Computed values

NaSrCd2GeBi [P3m1] was studied in r²SCAN+rVV10, where its modulus of rigidity (G) equals 27 GPa and its Young modulus equals 67 GPa.

Cd4SnAs4 [P-43m, #215] was studied in r²SCAN+rVV10, where its modulus of rigidity (G) equals 16 GPa and its Young modulus equals 44 GPa.

orthorhombic BiVO4 was studied in DFT-r2SCAN, where its modulus of rigidity (G) equals 37 GPa and its Young modulus equals 97 GPa.

Within r²SCAN+U, V2O2(AsO4) [P2_12_12_1, #19] is found to have a modulus of rigidity (G) of 72 GPa and a Young modulus of 181 GPa.